A neutral Cd vacancy (VCd) (site 4 of 4) in Cd₄Hg₂S₃Se₃ (#1) (24-site supercell, all Δμ = 0 relative to the elemental phases) was studied in PBEsol, where its E_f equals 3.34 eV.
A neutral O vacancy (next to 4 Mg and 2 Zn) in Mg3ZnO4 (Cmmm) (32-atom cell, from the pure elements) was studied in SevenNet-l3i5 (machine-learned potential), where its E_f equals 5.53 eV.
Within PBEsol, a neutral Ti vacancy (VTi) (site 3 of 3) in NbTi₃Si₄ (#47) ((001) biaxial strain ε = -1.2% (indexed on the ordered crystal's axes), 32 atoms per cell, elemental reference states) is found to have an E_f of 1.85 eV.
A neutral interstitial O atom (Oᵢ) in Tl₃Br₂I (#187) (24-site supercell, all Δμ = 0 relative to the elemental phases) was studied in RPBE, where its E_f equals 0.76 eV.
A neutral As vacancy (VAs) (site 2 of 2) in TiAs (#194) (32-atom simulation cell, Ti-rich chemical potentials) was studied in PBE, where its E_f equals 1.52 eV.
A neutral Ge vacancy (VGe) (site 1 of 3) in Ge₃Si₅ (#6) (32-atom simulation cell, Ge-rich chemical potentials) was studied in PET-OMat-S (machine-learned potential), where its E_f equals 3.21 eV.
Within PET-OMat-S (machine-learned potential), a neutral interstitial Li atom (Liᵢ) in Ge₅Si (#8) (Ge-rich limit, 24-atom supercell under +1.5% (112̄0) biaxial strain ({110} of the parent cubic lattice)) is found to have an E_f of -0.13 eV.
Within MACE-MPA-0 (machine-learned potential), a neutral interstitial Li atom (Liᵢ) in Al₂AsP (#156) (36-site supercell, all Δμ = 0 relative to the elemental phases) is found to have an E_f of -0.45 eV.
A neutral Si-on-Ge antisite (SiGe) in GeSiO₄ (#20) (24-site supercell, all Δμ = 0 relative to the elemental phases) was studied in PBE, where its E_f equals -3.74 eV.
Within PBEsol, a neutral N vacancy (VN) (next to 2 Hf, 3 Ti and 1 Zr) in HfZrTi₂N₄ (#12) (32-site supercell, all Δμ = 0 relative to the elemental phases) is found to have an E_f of 3.07 eV.
Within PBEsol, a neutral La vacancy (VLa) in La₂SbBi (#166) (28-site supercell, all Δμ = 0 relative to the elemental phases) is found to have an E_f of 5.32 eV.
The neutral H self-interstitial (Hᵢ) in HInO₂ (#31) (32-site supercell, all Δμ = 0 relative to the elemental phases) was studied in r²SCAN+D3(BJ)-ATM, where its E_f equals 1.45 eV.